First-principles data

Calculations on InGaPBi in No. 160 with r²SCAN yield a density of electronic states g(E) within roughly 0.2 eV on either side of the Fermi level of 0.021 states/eV per atom. Calculations on ordered Hf<sub>0.5</sub>Ti<sub>0.5</sub>Ir<sub>2</sub> in No. 216 with PBE yield a density of electronic states g(E) within roughly 0.2 eV on either side of the Fermi level of 1.050 states/eV per atom. Calculations on TiMoN<sub>2</sub> in No. 156 with RPBE yield a density of electronic states g(E) within roughly 0.2 eV on either side of the Fermi level of 0.444 states/eV per atom and a Fermi-surface average of v<sub>F</sub> of 2.432 10⁵ m/s. With PBEsol, we obtain for SnZnTe<sub>2</sub> in No. 166 (external pressure of 1 GPa) a density of electronic states g(E) within roughly 0.2 eV on either side of the Fermi level of 0.324 states/eV per atom and a Fermi-surface average of v<sub>F</sub> of 8.162 10⁵ m/s. With r²SCAN, we obtain for KFe<sub>2</sub>As<sub>2</sub> in No. 139 (+1% strain along the [100] axis, no transverse cell relaxation) a density of electronic states g(E) within roughly 0.2 eV on either side of the Fermi level of 0.627 states/eV per atom, a DOS spin polarization near E<sub>F</sub> of -32.98 % and a maximum local spin moment of 1.354 μB. With r²SCAN, we obtain for WPt in No. 123 (uniaxial strain ε = -4.5% along [110]) a density of electronic states g(E) within roughly 0.2 eV on either side of the Fermi level of 0.637 states/eV per atom, a Fermi-surface average of v<sub>F</sub> of 4.970 10⁵ m/s, an E<sub>strained</sub> − E<sub>unstrained</sub> of 19.41 meV per atom and a uniaxial stress (tension positive) of -8.202 GPa. With LDA, we obtain for ZnAl<sub>2</sub>GeO<sub>6</sub> in No. 187 a density of electronic states g(E) within roughly 0.2 eV on either side of the Fermi level of 0.072 states/eV per atom. Calculations on a sheet of NbSnS<sub>4</sub> with PBE yield a density of electronic states g(E) within roughly 0.2 eV on either side of the Fermi level of 0.476 states/eV per atom. Calculations on Pb<sub>2</sub>CGe in No. 156 with SCAN (remark: doubtful) yield a density of electronic states g(E) within roughly 0.2 eV on either side of the Fermi level of 0.275 states/eV per atom. With PBE, we obtain for Ta<sub>2</sub>NbC<sub>3</sub> in No. 139 (+3% shear deformation between [100] and [001]) a density of electronic states g(E) within roughly 0.2 eV on either side of the Fermi level of 0.286 states/eV per atom, an E<sub>strained</sub> − E<sub>unstrained</sub> of 5.653 meV per atom and a τ<sub>shear</sub> of 5.355 GPa. With LDA, we obtain for MoIrSi in No. 216 (keeping the MoCoSi lattice) a density of electronic states g(E) within roughly 0.2 eV on either side of the Fermi level of 0.578 states/eV per atom. With PBEsol, we obtain for Ta<sub>2</sub>NbP<sub>3</sub> in No. 189 a density of electronic states g(E) within roughly 0.2 eV on either side of the Fermi level of 0.359 states/eV per atom. Calculations on HfTe<sub>2</sub> in No. 164 with optB88-vdW yield a density of electronic states g(E) within roughly 0.2 eV on either side of the Fermi level of 0.192 states/eV per atom and a Fermi-surface average of v<sub>F</sub> of 3.779 10⁵ m/s. With PBEsol, we obtain for SrFe<sub>2</sub>Bi<sub>2</sub> in No. 139 a density of electronic states g(E) within roughly 0.2 eV on either side of the Fermi level of 0.515 states/eV per atom, a DOS spin polarization near E<sub>F</sub> of 3.12 %, a maximum local spin moment of 2.499 μB, an intraband plasma frequency ω<sub>p</sub> (isotropic average) of 3.353 eV, a ħω_p,ab of 3.981 eV and a c-axis Drude plasma frequency of 1.429 eV. Calculations on TiVP<sub>2</sub> in No. 44 ((010) in-plane biaxial strain of +2.4%) with PBEsol (remark: doubtful: the smearing may have much effect on the result) yield a density of electronic states g(E) within roughly 0.2 eV on either side of the Fermi level of 0.968 states/eV per atom, a Fermi-surface average of v<sub>F</sub> of 1.757 10⁵ m/s and a maximum local spin moment of 0.000 μB. With SCAN, we obtain for NiAs-type MoN in P63/mmc (+0.5% biaxial strain in the (0001) plane) a density of electronic states g(E) within roughly 0.2 eV on either side of the Fermi level of 0.462 states/eV per atom and a Fermi-surface average of v<sub>F</sub> of 7.150 10⁵ m/s. Calculations on ordered W<sub>0.5</sub>Mo<sub>0.5</sub>Si<sub>2</sub> in No. 12 (uniaxial strain ε = -1.5% along [001]) with LDA yield a density of electronic states g(E) within roughly 0.2 eV on either side of the Fermi level of 0.091 states/eV per atom. Calculations on ordered Ta<sub>0.2</sub>Nb<sub>0.8</sub>N in No. 8 (+3% biaxial (001) strain at constant perpendicular cell length) with rev-vdW-DF2 yield a density of electronic states g(E) within roughly 0.2 eV on either side of the Fermi level of 0.093 states/eV per atom. Calculations on Zr<sub>2</sub>CN in No. 166 (keeping the Ti<sub>2</sub>CN lattice) with PBE yield a density of electronic states g(E) within roughly 0.2 eV on either side of the Fermi level of 0.210 states/eV per atom and a Fermi-surface average of v<sub>F</sub> of 9.296 10⁵ m/s. With AM05, we obtain for RuNbN<sub>2</sub> in No. 123 a density of electronic states g(E) within roughly 0.2 eV on either side of the Fermi level of 0.562 states/eV per atom and a Fermi-surface average of v<sub>F</sub> of 3.920 10⁵ m/s. Calculations on MnFeCo<sub>3</sub>Ni<sub>3</sub> in No. 99 (+2% strain along the [110] axis, no transverse cell relaxation) with PBEsol yield a density of electronic states g(E) within roughly 0.2 eV on either side of the Fermi level of 1.169 states/eV per atom, a DOS spin polarization near E<sub>F</sub> of -8.76 %, a maximum local spin moment of 2.667 μB, an E<sub>strained</sub> − E<sub>unstrained</sub> of 4.382 meV per atom and a uniaxial stress (tension positive) of 6.724 GPa. With PBEsol, we obtain for BaPdCdCu in No. 216 a density of electronic states g(E) within roughly 0.2 eV on either side of the Fermi level of 0.427 states/eV per atom and a Fermi-surface average of v<sub>F</sub> of 6.266 10⁵ m/s. Calculations on Co<sub>3</sub>Cu<sub>3</sub>Sn<sub>2</sub> in No. 166 with PBE yield a density of electronic states g(E) within roughly 0.2 eV on either side of the Fermi level of 0.617 states/eV per atom, a DOS spin polarization near E<sub>F</sub> of -38.31 % and a maximum local spin moment of 1.504 μB. With PBEsol, we obtain for BiVTe<sub>4</sub> in No. 10 (-3.6% biaxial (001) strain at constant perpendicular cell length) a density of electronic states g(E) within roughly 0.2 eV on either side of the Fermi level of 0.532 states/eV per atom, a DOS spin polarization near E<sub>F</sub> of 31.92 %, a maximum local spin moment of 0.976 μB and an average in-plane stress (tensile positive) of -3.993 GPa.